DFT results

| crystal | symmetry | system | method | remark | result |
|---|---|---|---|---|---|
| orthorhombic Sr$_3$ScP$_3$ | Pnma | at 600 K | r2SCAN+rVV10 | - | lattice thermal conductivity along the a axis 0.84 W/(m K); lattice thermal conductivity κ$_l$ in the b direction 1.7 W/(m K); lattice part of the thermal conductivity along c 1.1 W/(m K) |
| Sr7Sn(BO3)6 | R-3 | - | r2SCAN meta-GGA | without LO-TO splitting | highest-frequency Γ mode without LO–TO splitting 1351 cm^-1 |